Computed values

According to BEEF-vdW, a thin (11-20)-oriented layer of Sn2CuAuPd (~9 Å thick, indexed on the ordered crystal's axes) has a density of states within about 0.2 eV of the Fermi energy of 0.390 states/eV per atom.
At the r²SCAN level, the (100) surface of Ti6RhNi5 in C2/m (19.1 Å film) shows a density of states within about 0.2 eV of the Fermi energy of 1.041 states/eV per atom.